[r2SCAN with a full core hole] amorphous Ga-Zn oxide (Ga:Zn = 1:5), O atom (neighbours Ga at 1.83 Å (which has 4 O), Zn at 1.92 Å (4 O), Zn at 2.01 Å (4 O)), defect-free, quenched sample 5, 1 eV broadening, energy scale calibrated to ZnO's measured peak (remark: such values missed their lab check; a learned potential made the glass): O K-edge absorption onset at a cross section of 0.25 Mb = 531.99 eV, O K-edge XAS intensity-weighted average energy (IWAE, 528–548 eV) = 538.48 eV, E_peak (O K-edge XAS, peak 1 of 2) = 536.4 eV, position of the 2nd of 2 oxygen K-edge absorption peaks = 541.9 eV
[r2SCAN with half a core hole] amorphous indium gallium zinc oxide with an atomic ratio of In:Ga:Zn = 3:2:1, O atom (neighbours Ga at 1.86 Å (which has 5 O), Zn at 2.01 Å (5 O), In at 2.13 Å (6 O)), defect-free, quenched sample 2, 1 eV broadening, energy scale calibrated to ZnO's measured peak (remark: such values missed their lab check; a learned potential made the glass): O K-edge absorption onset at a cross section of 0.25 Mb = 531.56 eV, O K-edge XAS intensity-weighted average energy (IWAE, 528–548 eV) = 538.84 eV, E_peak (O K-edge XAS, peak 1 of 2) = 536.0 eV, position of the 2nd of 2 oxygen K-edge absorption peaks = 538.8 eV
[LAK with a full core hole on r2SCAN geometries] amorphous GaZnO_x (Ga/Zn = 5/1), O atom (neighbours Zn at 1.89 Å (which has 3 O), Ga at 1.91 Å (5 O), Ga at 1.94 Å (6 O)), defect-free, quenched sample 6, 1 eV broadening, energy scale calibrated to ZnO's measured peak (remark: such values missed their lab check; a learned potential made the glass): O K-edge absorption onset at a cross section of 0.25 Mb = 532.02 eV, O K-edge XAS intensity-weighted average energy (IWAE, 528–548 eV) = 538.83 eV, E_peak (O K-edge XAS, peak 1 of 4) = 534.0 eV, position of the 2nd of 4 oxygen K-edge absorption peaks = 537.0 eV, energy position of peak 3 of 4 in the O K-edge absorption spectrum = 541.4 eV, energy of the 4th of 4 peaks in the oxygen K-edge X-ray absorption spectrum = 546.8 eV
[LAK with a full core hole on r2SCAN geometries] amorphous indium gallium zinc oxide with an atomic ratio of In:Ga:Zn = 5:1:6, O atom (neighbours Zn at 1.95 Å (which has 4 O), Zn at 1.98 Å (4 O), In at 2.13 Å (5 O), Zn at 2.21 Å (4 O); 2.35 Å from the defect) at an O vacancy (charge +2; the missing O was bonded to 2 In and 2 Zn; nearest metals In at 2.2 Å, Zn at 2.5 Å, Zn at 2.5 Å, Zn at 2.9 Å and Zn at 3.2 Å), 1 eV broadening, energy scale calibrated to ZnO's measured peak (remark: such values missed their lab check; a learned potential made the glass; includes a lasting rearrangement of the glass): O K-edge absorption onset at a cross section of 0.25 Mb = 531.73 eV, O K-edge XAS intensity-weighted average energy (IWAE, 528–548 eV) = 538.06 eV, E_peak (O K-edge XAS, peak 1 of 2) = 534.3 eV, position of the 2nd of 2 oxygen K-edge absorption peaks = 547.1 eV
[r2SCAN with half a core hole] amorphous InGaO_x (In/Ga = 1/5), O atom (of a hydroxyl; neighbours Ga at 1.88 Å (which has 4 O), In at 2.14 Å (6 O); H at 0.973 Å; 0.97 Å from the defect) at interstitial H (charge +1; as a hydroxyl; nearest metals Ga at 2.4 Å, Ga at 2.6 Å, In at 2.7 Å, Ga at 2.9 Å and Ga at 3.6 Å), 1 eV broadening, energy scale calibrated to ZnO's measured peak (remark: such values missed their lab check; a learned potential made the glass): O K-edge absorption onset at a cross section of 0.25 Mb = 534.37 eV, O K-edge XAS intensity-weighted average energy (IWAE, 528–548 eV) = 540.28 eV, E_peak (O K-edge XAS, peak 1 of 3) = 537.2 eV, position of the 2nd of 3 oxygen K-edge absorption peaks = 539.5 eV, energy position of peak 3 of 3 in the O K-edge absorption spectrum = 543.8 eV
[LAK with a full core hole on r2SCAN geometries] amorphous indium gallium zinc oxide with an atomic ratio of In:Ga:Zn = 1:4:1, O atom (neighbours Ga at 1.80 Å (which has 4 O), Ga at 1.94 Å (4 O), Zn at 1.97 Å (5 O)), defect-free, quenched sample 2, 1 eV broadening, energy scale calibrated to ZnO's measured peak (remark: such values missed their lab check; a learned potential made the glass): O K-edge absorption onset at a cross section of 0.25 Mb = 532.36 eV, O K-edge XAS intensity-weighted average energy (IWAE, 528–548 eV) = 539.02 eV, E_peak (O K-edge XAS, peak 1 of 3) = 534.4 eV, position of the 2nd of 3 oxygen K-edge absorption peaks = 539.4 eV, energy position of peak 3 of 3 in the O K-edge absorption spectrum = 546.7 eV
[LAK with a full core hole on r2SCAN geometries] InGaZnO₄ (amorphous, low density, 4.75 g/cm³), O atom (neighbours Ga at 1.93 Å (which has 5 O), Zn at 2.09 Å (4 O), Zn at 2.09 Å (4 O), In at 2.17 Å (6 O)), defect-free, quenched sample 7, 1 eV broadening, energy scale calibrated to ZnO's measured peak (remark: such values missed their lab check; a learned potential made the glass): O K-edge absorption onset at a cross section of 0.25 Mb = 531.97 eV, O K-edge XAS intensity-weighted average energy (IWAE, 528–548 eV) = 538.62 eV, E_peak (O K-edge XAS, peak 1 of 3) = 534.8 eV, position of the 2nd of 3 oxygen K-edge absorption peaks = 538.5 eV, energy position of peak 3 of 3 in the O K-edge absorption spectrum = 545.9 eV
[LAK with a full core hole on r2SCAN geometries] amorphous indium gallium zinc oxide with an atomic ratio of In:Ga:Zn = 10:1:1, O atom (neighbours In at 2.11 Å (which has 5 O), In at 2.15 Å (6 O), In at 2.23 Å (4 O), In at 2.38 Å (6 O); 1.89 Å from the defect) at an O vacancy (charge 0; the missing O was bonded to 3 In; nearest metals In at 2.1 Å, In at 2.2 Å, In at 2.8 Å, In at 3.6 Å and In at 3.6 Å), 1 eV broadening, energy scale calibrated to ZnO's measured peak (remark: such values missed their lab check; a learned potential made the glass; it may ionize in a larger cell; includes a lasting rearrangement of the glass): O K-edge absorption onset at a cross section of 0.25 Mb = 530.64 eV, O K-edge XAS intensity-weighted average energy (IWAE, 528–548 eV) = 538.38 eV, E_peak (O K-edge XAS, peak 1 of 2) = 533.2 eV, position of the 2nd of 2 oxygen K-edge absorption peaks = 539.0 eV
[LAK with a full core hole on r2SCAN geometries] amorphous Ga-Zn oxide (Ga:Zn = 1:2), O atom (of a hydroxyl; neighbours Zn at 2.06 Å (which has 4 O), Zn at 2.21 Å (4 O), Zn at 2.30 Å (5 O); H at 0.973 Å; 0.97 Å from the defect) at interstitial H (charge +1; as a hydroxyl; nearest metals Zn at 2.5 Å, Zn at 2.5 Å, Zn at 2.7 Å, Zn at 2.9 Å and Zn at 3.2 Å), 1 eV broadening, energy scale calibrated to ZnO's measured peak (remark: such values missed their lab check; a learned potential made the glass; includes a lasting rearrangement of the glass): O K-edge absorption onset at a cross section of 0.25 Mb = 533.17 eV, O K-edge XAS intensity-weighted average energy (IWAE, 528–548 eV) = 538.59 eV, E_peak (O K-edge XAS, peak 1 of 2) = 535.4 eV, position of the 2nd of 2 oxygen K-edge absorption peaks = 538.0 eV
[LAK with a full core hole on r2SCAN geometries] amorphous InZnO_x (In/Zn = 2/1), O atom (neighbours Zn at 2.17 Å (which has 5 O), In at 2.27 Å (5 O), In at 2.28 Å (5 O), In at 2.30 Å (5 O), In at 2.31 Å (6 O); 2.33 Å from the defect) at an O vacancy (charge 0; the missing O was bonded to 3 In; nearest metals In at 1.7 Å, In at 2.3 Å, In at 2.5 Å, In at 3.0 Å and In at 3.2 Å), 1 eV broadening, energy scale calibrated to ZnO's measured peak (remark: such values missed their lab check; a learned potential made the glass; the structure isn't a minimum in HSE06): O K-edge absorption onset at a cross section of 0.25 Mb = 531.37 eV, O K-edge XAS intensity-weighted average energy (IWAE, 528–548 eV) = 537.97 eV, E_peak (O K-edge XAS, peak 1 of 3) = 533.5 eV, position of the 2nd of 3 oxygen K-edge absorption peaks = 539.3 eV, energy position of peak 3 of 3 in the O K-edge absorption spectrum = 541.7 eV
[r2SCAN with a full core hole] amorphous indium gallium zinc oxide with an atomic ratio of In:Ga:Zn = 2:3:1, O atom (neighbours Ga at 1.83 Å (which has 4 O), Zn at 1.93 Å (4 O), Zn at 2.02 Å (4 O), Zn at 2.19 Å (5 O)), defect-free, quenched sample 2, 1 eV broadening, energy scale calibrated to ZnO's measured peak (remark: such values missed their lab check; a learned potential made the glass): O K-edge absorption onset at a cross section of 0.25 Mb = 532.72 eV, O K-edge XAS intensity-weighted average energy (IWAE, 528–548 eV) = 538.37 eV, E_peak (O K-edge XAS, peak 1 of 2) = 535.4 eV, position of the 2nd of 2 oxygen K-edge absorption peaks = 543.3 eV
[r2SCAN with half a core hole] amorphous InZnO_x (In/Zn = 1/5), O atom (neighbours Zn at 1.93 Å (which has 4 O), Zn at 1.97 Å (4 O), In at 2.08 Å (5 O)), defect-free, quenched sample 1, 1 eV broadening, energy scale calibrated to ZnO's measured peak (remark: such values missed their lab check; a learned potential made the glass): O K-edge absorption onset at a cross section of 0.25 Mb = 530.97 eV, O K-edge XAS intensity-weighted average energy (IWAE, 528–548 eV) = 538.46 eV, E_peak (O K-edge XAS, peak 1 of 2) = 534.9 eV, position of the 2nd of 2 oxygen K-edge absorption peaks = 546.9 eV
[LAK with a full core hole on r2SCAN geometries] amorphous indium gallium zinc oxide with an atomic ratio of In:Ga:Zn = 3:1:1, O atom (neighbours Ga at 1.87 Å (which has 4 O), In at 2.09 Å (5 O), In at 2.16 Å (5 O)), defect-free, quenched sample 6, 1 eV broadening, energy scale calibrated to ZnO's measured peak (remark: such values missed their lab check; a learned potential made the glass): O K-edge absorption onset at a cross section of 0.25 Mb = 531.89 eV, O K-edge XAS intensity-weighted average energy (IWAE, 528–548 eV) = 538.57 eV, E_peak (O K-edge XAS, peak 1 of 4) = 533.7 eV, position of the 2nd of 4 oxygen K-edge absorption peaks = 536.1 eV, energy position of peak 3 of 4 in the O K-edge absorption spectrum = 542.2 eV, energy of the 4th of 4 peaks in the oxygen K-edge X-ray absorption spectrum = 545.4 eV
[r2SCAN with a full core hole] amorphous indium gallium zinc oxide with an atomic ratio of In:Ga:Zn = 3:1:2, mean spectrum of 8 random O atoms, defect-free, quenched sample 5, 1 eV broadening, energy scale calibrated to ZnO's measured peak (remark: such values missed their lab check; a learned potential made the glass): O K-edge absorption onset at a cross section of 0.25 Mb = 531.69 eV, O K-edge XAS intensity-weighted average energy (IWAE, 528–548 eV) = 538.49 eV, photon energy hν of the single maximum in the O K-edge photoabsorption cross-section = 534.5 eV
[r2SCAN with half a core hole] amorphous GaZnO_x (Ga/Zn = 2/1), O atom (neighbours Ga at 1.89 Å (which has 4 O), Ga at 1.91 Å (4 O), Ga at 1.96 Å (5 O); 2.47 Å from the defect) at an O vacancy (charge +2; the missing O was bonded to 3 Ga; nearest metals Ga at 2.2 Å, Ga at 2.2 Å, Ga at 2.8 Å, Ga at 3.3 Å and Zn at 3.4 Å), 1 eV broadening, energy scale calibrated to ZnO's measured peak (remark: such values missed their lab check; a learned potential made the glass; includes a lasting rearrangement of the glass): O K-edge absorption onset at a cross section of 0.25 Mb = 532.09 eV, O K-edge XAS intensity-weighted average energy (IWAE, 528–548 eV) = 539.45 eV, E_peak (O K-edge XAS, peak 1 of 3) = 534.6 eV, position of the 2nd of 3 oxygen K-edge absorption peaks = 538.1 eV, energy position of peak 3 of 3 in the O K-edge absorption spectrum = 542.2 eV
[LAK with a full core hole on r2SCAN geometries] amorphous indium gallium zinc oxide with an atomic ratio of In:Ga:Zn = 1:3:2, O atom (neighbours Ga at 1.82 Å (which has 4 O), Zn at 1.94 Å (4 O), In at 2.08 Å (5 O)), defect-free, quenched sample 5, 1 eV broadening, energy scale calibrated to ZnO's measured peak (remark: such values missed their lab check; a learned potential made the glass): O K-edge absorption onset at a cross section of 0.25 Mb = 532.06 eV, O K-edge XAS intensity-weighted average energy (IWAE, 528–548 eV) = 538.40 eV, photon energy hν of the single maximum in the O K-edge photoabsorption cross-section = 535.1 eV